Calculated properties

pristine Ru(0001), RuO4 adsorbed on a full inhibitor layer of butanethiol (bound by BuSH → C4H9S* + ½ H2; 5.7 per nm²), cell footprint 1.57 nm² by optB88-vdW//r²SCAN+rVV10 (remark: not checked against measurements; it binds more strongly between the inhibitors; the adsorbed precursor is ionized, so this holds only at about one per cell) => ΔE_ads for the molecularly adsorbed state (negative = stable) -1.19 eV
a-InGaZnO4 (cooling rate 270 K/ps), O atom (bonded to 2 In and 1 Zn; to 2 In and 2 Zn without the defect; 2.90 Å from the defect) at an O vacancy (charge +2; the missing O was bonded to 1 In, 1 Ga and 1 Zn; nearest metals Zn at 1.7 Å, In at 2.1 Å, Ga at 2.9 Å, Zn at 3.2 Å and Zn at 3.5 Å) by r2SCAN (remark: such values missed their lab check; a learned potential made the glass; includes a lasting rearrangement of the glass) => NQCC C_Q for ¹⁷O 5.24 MHz, η (EFG) 0.64
H/Si(100)-(2×1) at one H per dimer atom, reaction Hacac → C5H8O2* (in which the surface's Si-Si bond parts; Hacac = acetylacetone (enol)), cell footprint 1.18 nm² by HSE06-D3(BJ)//r²SCAN+rVV10 (remark: not checked against measurements) => adsorbed-product state energy with respect to the isolated reactants -0.76 eV
Cl at the Σ9 (221)[1-10] symmetric tilt grain boundary in bcc Mo, one solute atom per 0.89 nm² by PBEsol (remark: only its sign in r2SCAN was checked against measurements) => Δ(2γ_int) per solute atom in the Rice-Wang model, solute at its most stable site on either fracture surface (negative = embrittling) -3.89 eV
methylated amorphous SiO2 (a model of SiOCH), with 2.8 Si-CH3 and 1.4 OH per nm², tricarbonyl(trimethylenemethane)ruthenium adsorbed on a full inhibitor layer of pivalic acid (bound by tBuCOOH + OH* → C5H9O2* + H2O; 0.7 per nm²), 1.45 nm² cell by transition-state theory on ωB97M-V//r²SCAN+rVV10 (remark: not checked against measurements; one patch of a glass that a learned potential made; the slab may have a lower form; with estimated vibrations) => lg(k_des/s⁻¹), molecular desorption, T = 150 °C 11.9, lg(k_des/s⁻¹), molecular desorption, T = 250 °C 13.0
monoclinic hafnium oxide, H_O center, O_3c site, defect charge -1, off-site relaxation of H by HSE06 => interatomic distance between H and the closest of the hafnium atoms neighboring it or its unrelaxed position 2.00 Å, d(H–Hf) for the 2nd closest Hf neighboring H or its starting site 2.11 Å, d(H–Hf) for the 3rd closest Hf neighboring H or its starting site 2.18 Å, interatomic distance between H and the closest of the oxygen atoms neighboring it or its unrelaxed position 2.42 Å, d(H–O) for the 2nd closest O neighboring H or its starting site 2.51 Å, d(H–O) for the 3rd closest O neighboring H or its starting site 2.52 Å
polar orthorhombic (Pca21) ZrO2 with Ce on 6.25% of the cation sites, (111) film at +3% biaxial strain, one quasi-random Zr30Ce2O64 cell, single domain, axis 1 the long one and 3 along the polarization as counted from fluorite by LDA (remark: not checked against measurements) => piezoelectric tensor element e33 -2.03 C m⁻², piezoelectric tensor element e31 -2.21 C m⁻², piezoelectric tensor element e32 -2.39 C m⁻², piezoelectric tensor element e15 -0.19 C m⁻², piezoelectric tensor element e24 1.03 C m⁻²
pristine Pt(111), MoCl5 adsorbed on a full inhibitor layer of trimethoxy(propyl)silane (bound by Si(nPr)(OMe)3 → SiC6H15O3* + ½ H2; 1.8 per nm²), less one molecule per cell,, cell footprint 1.67 nm² by transition-state theory on rev-vdW-DF2//r²SCAN+rVV10 (remark: not checked against measurements; its electronic state is in doubt; with estimated vibrations) => Arrhenius Ea for molecular desorption at 400 °C 2.92 eV, lg(k_des/s⁻¹), molecular desorption, T = 250 °C -10.0, lg(k_des/s⁻¹), molecular desorption, T = 400 °C -3.7, lg(k_des/s⁻¹), molecular desorption, T = 550 °C 0.3
a-In-Ga-O (In:Ga = 2:1) containing an H_i defect, 180-atom model no. 6, EF = E_CBM, chemical potential from ½H2 by HSE06 (relaxed in HSE06) (remark: a learned potential made the glass; the activation energy is too high, to judge by measurements) => sum of the lowest formation energy and the long-range migration barrier, charge +1 0.24 eV
4H-SiC (P63mc), vacancy of Si, 4H polytype, charge -3, spin 1/2, on the quasi-cubic site of Si, about Cs symmetry, nucleus: C with 4 Si at 1.88 to 1.90 Å, 2.99 Å from the atom with the most spin, mean of 2 alike by HSE06 => A(¹³C) principal value (smallest in magnitude) 3.04 MHz, A(¹³C) principal value (second largest in magnitude) 3.23 MHz, largest-magnitude principal value of the ¹³C hyperfine tensor 7.17 MHz, core contribution to A_iso(¹³C) -0.94 MHz
amorphous indium gallium zinc oxide with an atomic ratio of In:Ga:Zn = 1:2:1, Ga atom (bonded to 4 O; 2.52 Å from the defect) at interstitial H (charge -1; as a hydroxyl; nearest metals Ga at 2.5 Å, Ga at 2.6 Å, Ga at 2.9 Å, Ga at 3.0 Å and Zn at 3.2 Å) by LAK on r²SCAN geometries (remark: such values missed their lab check; a learned potential made the glass; metals trap two of the electrons, and in HSE06 such forms are almost never as stable as charge +1) => gallium-71 quadrupolar coupling C_Q 17.1 MHz
HZO (Pc, no. 7), Au_Hf center, polar orthorhombic phase, Hf and Zr in alternate (001) planes, charge -3, atom: O with 2 Zr at 2.05 to 2.17 Å and 1 Hf at 2.07 Å, 2.4 Å from the defect by r2SCAN => net Bader charge on O in the ground state -1.30 e, change in O Bader charge relative to the perfect crystal 0.04 e
gas-phase DEA reaction RuF3(OH) + e⁻ → RuF2(OH)⁻ + F by CCSD(T)//ωB97X-D3(BJ) (remark: not checked against measurements; a ground state's spin is unsure) => thermodynamic threshold energy at 0 K 0.98 eV
pristine W(110), Mo(CO)6 adsorbed on a full inhibitor layer of pyrrole (bound by pyrrole → C4H4N* + ½ H2; 4.7 per nm²), less one molecule per cell,, at a gas pressure of 10 Pa, in a 1.48 nm² simulation cell by transition-state theory on r²SCAN+rVV10 (remark: not checked against measurements; with estimated vibrations) => log10 of the equilibrium fractional coverage by the intact molecule at 250 °C, ignoring reactions -6.1
one H sitting in an O vacancy of amorphous In-Zn oxide having In:Zn = 1:3, average of 9 sites, each surrounded by 1 In + 3 Zn by HSE06 (remark: a learned potential made the glass; not checked against measurements; the RPA puts such levels lower in energy; some of its traps are shallow in r2SCAN, and may ionise in a larger cell) => (+/−) CTL below the CBM -0.98 eV
gallium nitride, In_Ga center, most stable geometry for each charge state by HSE06 (remark: not checked against measurements) => change in defect formation energy at -1.5% volumetric strain under hydrostatic deformation, charge state 0 138 meV, change in defect formation energy at +1.5% volumetric strain under hydrostatic deformation, charge state 0 -133 meV, formation enthalpy change of the defect in charge state 0 with -2% equibiaxial strain in the (001) plane 287 meV, formation enthalpy change of the defect in charge state 0 with +2% equibiaxial strain in the (001) plane -276 meV, change in defect formation energy at -1% strain under uniaxial stress along [100], charge state 0 48 meV, change in defect formation energy at +1% strain under uniaxial stress along [100], charge state 0 -49 meV
the reactant complex of the gas-phase abstraction YCl3 + H → YCl2 + HCl, doublet by r²SCAN-D4//ωB97X-D3(BJ) (remark: not checked against measurements) => H − H(separated reactants) at 298 K -32.1 kJ mol⁻¹
the reaction Ta(NH3)F4* → Ta(NH3)F3* + F* on N-terminated ε-TaN(10-11) by optB88-vdW//rev-vdW-DF2 (remark: the same calculation in rev-vdW-DF2 missed its lab check; the barrier may be too low, as DFT didn't follow the whole path) => barrier height from the adsorbed reactant to the transition state 0.23 eV
single interstitial Mo atom in a-SiOCN:H with 11% H, q = 0 e, averaged over the simulation cells by r2SCAN (remark: not checked against measurements; the glass is a bond-switching model; a lower path may be missing; an electronic state is unsure) => energy barrier to migrate 10 Å from the most stable site 2.81 eV
gas-phase DEA reaction TeO2Cl2 + e⁻ → TeOCl2⁻ + O by PBE0-D3(BJ)//ωB97X-D3(BJ) (remark: not checked against measurements) => thermodynamic threshold energy at 0 K -0.87 eV
gaseous Si(NEtMe)(OMe)3, name: (ethylmethylamino)trimethoxysilane by binary-encounter-Bethe (BEB) theory on Hartree-Fock orbitals with an ωB97M-V threshold (remark: not checked against measurements) => total electron-impact ionization cross section at 10 eV 0.279 Å², total electron-impact ionization cross section at 12 eV 0.607 Å², total electron-impact ionization cross section at 15 eV 2.17 Å², total electron-impact ionization cross section at 20 eV 6.89 Å², total electron-impact ionization cross section at 30 eV 15.1 Å², total electron-impact ionization cross section at 50 eV 22.6 Å²